| formula | space group | method | me* (DOS) [m₀] | effective density of states in the conduction band at 300 K [per cm³] | spacing of the two lowest CBs [eV] | effective hole mass [m₀] | density of states effective mass of holes [m₀] | Nv at 300 K [per cm³] |
|---|---|---|---|---|---|---|---|---|
| RbKMoSe4 | P21/m | r2SCAN+rVV10 | 3.2 | 1.4e+20 | 0.07 | 0.98 | 2.0 | 7.2e+19 |
| C12H10BiCl3N2 | P-1, triclinic | r2SCAN+rVV10 | 3.6 | 1.7e+20 | 0.15 | 5.9 | 5.4 | 3.1e+20 |
| YIn3Se4 | R-3m | r2SCAN+rVV10 | 2.3 | 8.7e+19 | 1.12 | 0.22 | 0.40 | 6.2e+18 |
| C2H6O6S2Zn | Cc, monoclinic | r2SCAN+rVV10 | 1.6 | 5.1e+19 | 0.18 | 4.5 | 9.4 | 7.2e+20 |
| HgRh2Se4 | Fd-3m, cubic | DFT (r2SCAN) | 0.95 | 2.3e+19 | 0.30 | 2.0 | 10 | 8.2e+20 |
| Ca7TaSi2N9 | P21/m, monoclinic | DFT (r2SCAN) | 0.90 | 2.1e+19 | 0.35 | 1.3 | 3.1 | 1.4e+20 |
| TbWO4Br | P-1, triclinic | DFT (r2SCAN) | 1.6 | 4.9e+19 | 0.20 | 1.2 | 5.7 | 3.4e+20 |
| YAgW2O8 | C2/m, monoclinic | DFT (r2SCAN) | 5.6 | 3.3e+20 | 0.11 | 3.2 | 6.0 | 3.6e+20 |